Compound & Space group & Functional & Mean atomic volume [A^3/atom] \\
\hline
NaAcOCl$_{2}$ & P4/nmm & DFT (r2SCAN) & 22.8 \\
Y$_{4}$MgAgZn$_{2}$ & R$\bar{3}$m & DFT (r2SCAN) & 24.0 \\
C$_{10}$H$_{8}$Er$_{2}$N$_{4}$O$_{14}$S & C2/c & r2SCAN+rVV10 & 10.7 \\
SrRu$_{2}$BP & I4mm & DFT (r2SCAN) & 17.4 \\
ZrPd14Ag & P4/mmm & DFT (r2SCAN) & 15.3 \\
RbNaSnO$_{3}$ & C2/c & DFT (r2SCAN) & 16.3 \\
HfTa$_{3}$Mo$_{4}$ & P4/mmm & DFT (r2SCAN) & 16.9 \\
PbCl$_{6}$F$_{2}$ & P$\bar{1}$ & r2SCAN+rVV10 & 24.1 \\
Pb$_{2}$TiVO$_{6}$ & I4mm & r2SCAN+U & 13.5 \\
ordered Hf$_{0.5}$Zr$_{0.5}$Ag$_{3}$ & Pmm2 & DFT (r2SCAN) & 18.1 \\
KAgO$_{2}$ & Pmmm & DFT (r2SCAN) & 15.7 \\
Ba$_{2}$NdUO$_{6}$ & C2/m & r2SCAN+U & 17.3 \\
Mn2CuSn2 & Pmma & DFT (r2SCAN) & 17.7 \\
Heusler Ni2ZrIn & Fm-3m & DFT (r2SCAN) & 15.4 \\
Cs$_{3}$BaSr$_{2}$Br$_{9}$ & P$\bar{3}$m1 & r2SCAN+rVV10 & 43.7 \\
La$_{2}$CuMnO$_{6}$ & C2/m & r2SCAN+U & 11.8 \\